With DFT-HSE06, we obtain for NbW2Al (P4/mmm) a near-Fermi-level density of states (DOS, window half-width ≈ 0.4 eV) of 0.519 states/eV per atom, a G_H of 75.94 GPa, an E_Hill of 205.1 GPa, an elastic constant C11 of 348.3 GPa, an elastic constant C12 of 146.8 GPa and an elastic constant C13 of 211.1 GPa.

With AM05, we obtain for LaNi (P63/mmc, no. 194) a near-Fermi-level density of states (DOS, window half-width ≈ 0.4 eV) of 0.945 states/eV per atom.

With DFT-PBEsol, we obtain for NiAs-type IrSn (P63/mmc, no. 194) a near-Fermi-level density of states (DOS, window half-width ≈ 0.4 eV) of 0.432 states/eV per atom.

Calculations on Ge2TaTiV2 (P4mm, no. 99) with r2SCAN-L yield a near-Fermi-level density of states (DOS, window half-width ≈ 0.4 eV) of 0.515 states/eV per atom.

With HISS, we obtain for PtSe3TaTe (P3m1, no. 156) a near-Fermi-level density of states (DOS, window half-width ≈ 0.4 eV) of 0.269 states/eV per atom.

With DFT-HSE06, we obtain for Cu6InTi (P21/m, no. 11) (2 + 2 superlattice) a near-Fermi-level density of states (DOS, window half-width ≈ 0.4 eV) of 0.317 states/eV per atom.

Calculations on AgPbSm (P63mc, no. 186) with v2-sregTM yield a near-Fermi-level density of states (DOS, window half-width ≈ 0.4 eV) of 1.770 states/eV per atom, a near-E_F spin polarization of 71.82 % and a maximum spin magnetic moment on a single atom of 5.357 Bohr magnetons.

Calculations on TiAg (Pmma) with AM05 yield a near-Fermi-level density of states (DOS, window half-width ≈ 0.4 eV) of 1.234 states/eV per atom and a near-E_F spin polarization of 0.55 %.

Calculations on NbSe2 (R-3m) with mBEEF yield a near-Fermi-level density of states (DOS, window half-width ≈ 0.4 eV) of 0.522 states/eV per atom.

Calculations on GaN2Ti4Zn (P-3m1, no. 164) (2 + 2 superlattice) with SOGGA yield a near-Fermi-level density of states (DOS, window half-width ≈ 0.4 eV) of 0.461 states/eV per atom.

Calculations on ZrTaCo (Fmmm) with DFT-r2SCAN yield a near-Fermi-level density of states (DOS, window half-width ≈ 0.4 eV) of 0.969 states/eV per atom.

With rMS-RPBEl, we obtain for ordered Hf1.5Ti1.5Al (P21/m, no. 11) (2 + 2 superlattice) a near-Fermi-level density of states (DOS, window half-width ≈ 0.4 eV) of 0.901 states/eV per atom.

With DFT (LDA), we obtain for Ir3Si2 (P-3m1, no. 164) a near-Fermi-level density of states (DOS, window half-width ≈ 0.4 eV) of 0.220 states/eV per atom.

With DFT-PBEsol, we obtain for GaGeSiY (P4/mmm, no. 123) (2 + 2 superlattice) a near-Fermi-level density of states (DOS, window half-width ≈ 0.4 eV) of 0.406 states/eV per atom.

With LAK, we obtain for Co2Cr2GeSi (P-6m2, no. 187) (1 + 1 superlattice) a near-Fermi-level density of states (DOS, window half-width ≈ 0.4 eV) of 0.522 states/eV per atom, a near-E_F spin polarization of 14.38 % and a maximum spin magnetic moment on a single atom of 2.630 Bohr magnetons.

With LAK, we obtain for B2 MgY (Pm-3m) a near-Fermi-level density of states (DOS, window half-width ≈ 0.4 eV) of 0.910 states/eV per atom.

With vdW-DF2, we obtain for VFe2NiPt (P2/m) (1 + 1 superlattice) (remark: doubtful) a near-Fermi-level density of states (DOS, window half-width ≈ 0.4 eV) of 1.211 states/eV per atom, a near-E_F spin polarization of -15.64 % and a maximum spin magnetic moment on a single atom of 2.083 Bohr magnetons.

With DFT-PBEsol, we obtain for manganese monoboride (MnB) (I41/amd, no. 141) a near-Fermi-level density of states (DOS, window half-width ≈ 0.4 eV) of 0.748 states/eV per atom, a near-E_F spin polarization of 26.47 % and a maximum spin magnetic moment on a single atom of 1.485 Bohr magnetons.

With DFT-PBEsol, we obtain for IrCo2Ni2 (P4/m) (1 + 1 superlattice) a near-Fermi-level density of states (DOS, window half-width ≈ 0.4 eV) of 1.450 states/eV per atom, a near-E_F spin polarization of -22.44 % and a maximum spin magnetic moment on a single atom of 1.524 Bohr magnetons.

With DFT-PBEsol, we obtain for O4VW (P21/m, no. 11) (4 + 4 superlattice) (remark: doubtful: the cells may differ in a second way, such as a distortion that only some of them made, so their differences needn't come from the stated change) a near-Fermi-level density of states (DOS, window half-width ≈ 0.4 eV) of 0.401 states/eV per atom.

Calculations on AgCO3 (R-3c, no. 167) with DFT-PBEsol yield a near-Fermi-level density of states (DOS, window half-width ≈ 0.4 eV) of 0.489 states/eV per atom.

Calculations on MnSSe (P3m1, no. 156) (1 + 1 superlattice) with mBEEF yield a near-Fermi-level density of states (DOS, window half-width ≈ 0.4 eV) of 0.196 states/eV per atom, a near-E_F spin polarization of 73.09 % and a maximum spin magnetic moment on a single atom of 3.334 Bohr magnetons.

Calculations on AlAsInN (P3m1, no. 156) with rSCAN yield a near-Fermi-level density of states (DOS, window half-width ≈ 0.4 eV) of 0.085 states/eV per atom.

With rSCAN, we obtain for WNbS4 (P-6m2) a near-Fermi-level density of states (DOS, window half-width ≈ 0.4 eV) of 0.369 states/eV per atom.

With DFT-PBEsol, we obtain for IrPtSi2 (P21/c) (2 + 2 superlattice) a near-Fermi-level density of states (DOS, window half-width ≈ 0.4 eV) of 0.178 states/eV per atom.

Calculations on Ag4Ba2GeSiZn2 (Pmm2, no. 25) (1 + 1 superlattice) with M11-L yield a near-Fermi-level density of states (DOS, window half-width ≈ 0.4 eV) of 0.353 states/eV per atom.

With HSE12, we obtain for CoPdSi2 (Pmn21, no. 31) (2 + 2 superlattice) a near-Fermi-level density of states (DOS, window half-width ≈ 0.4 eV) of 0.157 states/eV per atom.

With DFT-r2SCAN, we obtain for Hf4RuW (P4/mmm, no. 123) a near-Fermi-level density of states (DOS, window half-width ≈ 0.4 eV) of 1.184 states/eV per atom.

Calculations on CoNiSi2 (P21/m) (4 + 4 superlattice) with DFT-HSE06 yield a near-Fermi-level density of states (DOS, window half-width ≈ 0.4 eV) of 0.151 states/eV per atom, a near-E_F spin polarization of -16.64 % and a maximum spin magnetic moment on a single atom of 0.812 Bohr magnetons.

Calculations on CNTi4 (Pmma, no. 51) (2 + 2 superlattice) with DFT-PBEsol yield a near-Fermi-level density of states (DOS, window half-width ≈ 0.4 eV) of 0.616 states/eV per atom.

Calculations on ordered YSi0.5Ge0.5 (Amm2, no. 38) (3 + 3 superlattice) with DFT-PBEsol yield a near-Fermi-level density of states (DOS, window half-width ≈ 0.4 eV) of 0.513 states/eV per atom.

Calculations on HfHgNi4 (F-43m, no. 216) with SCAN yield a near-Fermi-level density of states (DOS, window half-width ≈ 0.4 eV) of 0.695 states/eV per atom.